Simulation summary

non-crystalline InGaZnO₄ formed by cooling at 3 kelvin per picosecond, In atom (bonded to 6 O; to 5 O without the defect; 3.10 Å from the defect) at an O vacancy holding one H (charge +1; as H on metal; the missing O was bonded to 3 In and 1 Zn; nearest metals Zn at 2.0 Å, In at 2.0 Å, In at 2.7 Å, In at 3.1 Å and Ga at 3.3 Å) by r²SCAN (remark: such values missed their lab check, which had only other elements; a learned potential made the glass) -> ¹¹⁵In quadrupolar coupling constant C_Q 260 MHz, quadrupolar asymmetry 0.83